Crystal & Space group & Theory & Number of electrons in occupied 5p states per Ba atom & Normalized first moment of the occupied Ba 5p projected density of states about EF [eV] & Number of electrons in occupied 4d states per Ru atom & Normalized first moment of the occupied Ru 4d projected density of states about EF [eV] & Number of electrons in occupied 2p states per C atom & Normalized first moment of the occupied C 2p projected density of states about EF [eV] \\
\hline
Ba3RuC3N3 & P63/m & r2SCAN & 5.9 & -13.70 & 7.4 & -2.38 & 2.7 & -5.40 \\